Computed values

Calculations on La2Ru4ZnGe3 (lanthanum ruthenium zinc germanide) (P-4m2, #115) with TPSS yield a density of states within about 0.2 eV of the Fermi level of 0.469 states/eV per atom.
With PBEsol, we obtain for ordered InSb0.75As0.25 (P3m1, #156) a density of states within about 0.2 eV of the Fermi level of 0.044 states/eV per atom.
Calculations on intermetallic Sr2IrNi2 (Immm, #71) with BEEF-vdW yield a density of states within about 0.2 eV of the Fermi level of 0.716 states/eV per atom.
Calculations on intermetallic TiW (Imma, #74) (on the lattice of TiV) with LAK yield a density of states within about 0.2 eV of the Fermi level of 1.020 states/eV per atom and a mean Fermi velocity of 3.563 10⁵ m/s.